DFT results

At the PBEsol ΔSCF on r2SCAN geometries level, a Ta atom (bonded to 5 N at 2.06 to 2.55 Å and 1 Hf at 3.30 Å; in the electrode's outer plane) in a stack of m-HfO2(001) between two TaN(001) contacts (remark: atoms' shifts narrowly missed their lab check; one small model of the interface; the stack has a lower, rebuilt form) shows a ΔE_B(Ta 4f) relative to TaF5 vapor (solid referred to the Fermi level, vapor to the vacuum level) of -11.41 eV, a Ta 4f core-level shift (CLS) with respect to the mean line inside the electrode of 0.09 eV, a Ta 4f core-level shift in the initial-state approximation, referenced to the mean line inside the electrode of 0.06 eV and a final-state term of ΔE_B(Ta 4f) relative to the mean E_B in the electrode interior of 0.03 eV. At the r2SCAN ΔSCF level, a Ta atom (bonded to 1 O at 2.11 Å, 5 N at 2.21 to 2.33 Å and 1 Ta at 2.73 Å; in the electrode's outer plane) in a stack of TaN(001)/amorphous Al2O3/TaN(001) with an excess of 4.8 O atoms nm⁻² (remark: atoms' shifts narrowly missed their lab check; one small model of the interface; the stack has a lower, rebuilt form) shows a ΔE_B(Ta 4f) relative to TaF5 vapor (solid referred to the Fermi level, vapor to the vacuum level) of -11.91 eV and a Ta 4f core-level shift (CLS) with respect to the mean line inside the electrode of -0.17 eV. At the PBEsol ΔSCF on r2SCAN geometries level, a Ta atom (bonded to 6 O at 1.86 to 2.22 Å; 3.5 Å into the amorphous Ta2O5 from the electrode's outer plane) in a stack of TiN(001)/amorphous Ta2O5/TiN(001) with an excess of 5.2 O atoms nm⁻² (remark: atoms' shifts narrowly missed their lab check; one small model of the interface; the oxide's binding energies are probably too high) shows a ΔE_B(Ta 4f) relative to TaF5 vapor (solid referred to the Fermi level, vapor to the vacuum level) of -10.27 eV.